First-principles data

RPBE run on MgNiTe in F-43m, (110) surface finished: RPBE ΔE_ads(*H) = -0.49 eV
RPBE run on Mn2Fe6GeAs7 (101) in Pm, no. 6 finished: RPBE ΔE_ads(*H) = -0.13 eV, RPBE ΔE_ads(*S) = -0.86 eV, RPBE adsorption energy difference E_ads(H) − E_ads(S) = 0.73 eV
RPBE run on Pt4Cu3Au12 in R3, slab: large finished: RPBE ΔE_ads(*H) = -0.44 eV
RPBE run on Cr4GaB4 in Immm, (001) surface finished: RPBE ΔE_ads(*H) = -0.26 eV, RPBE ΔE_ads(*S) = -0.86 eV, RPBE adsorption energy difference E_ads(H) − E_ads(S) = 0.60 eV
RPBE run on LiCr4N5 (21-1) in P-1, no. 2 finished: RPBE ΔE_ads(*H) = -0.49 eV, RPBE ΔE_ads(*Cl) = -0.60 eV, RPBE adsorption energy difference E_ads(H) − E_ads(Cl) = 0.11 eV
RPBE run on CuGeSbTe (0001) in P3m1, no. 156 (remark: relaxed again to a volume 9% larger than its try's) finished: RPBE ΔE_ads(*H) = 0.35 eV, DFT-RPBE CO adsorption energy = -0.64 eV, ΔE(*H) − ΔE(*CO) (GGA-RPBE) = 0.99 eV
RPBE run on Hf3NbGaGe7 (001) in Imm2, no. 44 finished: RPBE ΔE_ads(*H) = 0.06 eV
RPBE run on isomertieite (Pd11Sb2As2), (111) face finished: RPBE ΔE_ads(*H) = -0.36 eV, RPBE ΔE_ads(*S) = -0.84 eV, RPBE adsorption energy difference E_ads(H) − E_ads(S) = 0.48 eV
RPBE run on Ga6Ge2BiAs3 in Cm, (100) surface (remark: relaxed again to a volume 8% larger than its try's) finished: RPBE ΔE_ads(*H) = -0.19 eV, DFT-RPBE OH adsorption energy = 0.22 eV, ΔE(*H) − ΔE(*OH) (GGA-RPBE) = -0.40 eV
RPBE run on Cu7NiO4 (11-20) in R-3m, no. 166, slab: large (remark: relaxed again to a volume 9% larger than its try's) finished: RPBE ΔE_ads(*H) = -0.45 eV, RPBE ΔE_ads(*Cl) = -1.45 eV, RPBE adsorption energy difference E_ads(H) − E_ads(Cl) = 1.00 eV
RPBE run on Pd9B (0001) in P-31m, no. 162, slab: large finished: RPBE ΔE_ads(*H) = -0.53 eV, RPBE ΔE_ads(*O) = 1.21 eV, RPBE adsorption energy difference E_ads(H) − E_ads(O) = -1.74 eV
RPBE run on ScHfTi2N4 (10-10) in P6_3mc, no. 186 finished: RPBE ΔE_ads(*H) = -0.77 eV
RPBE run on Ni2GaAl (0001) in P-6m2, no. 187 finished: RPBE ΔE_ads(*H) = -0.57 eV, DFT-RPBE CH3 adsorption energy = 0.31 eV, ΔE(*H) − ΔE(*CH3) (GGA-RPBE) = -0.89 eV
RPBE run on VW4MnZn6Al12 in Pm, (001) surface, slab: large finished: RPBE ΔE_ads(*H) = -0.35 eV
RPBE run on chalcopyrite copper aluminium ditelluride (110) (remark: relaxed again to a volume 8% larger than its try's) finished: RPBE ΔE_ads(*H) = 0.41 eV, DFT-RPBE CO adsorption energy = -0.48 eV, ΔE(*H) − ΔE(*CO) (GGA-RPBE) = 0.90 eV
RPBE run on LaSb3S6 (001) in P2_1/m, no. 11 finished: RPBE ΔE_ads(*H) = 0.77 eV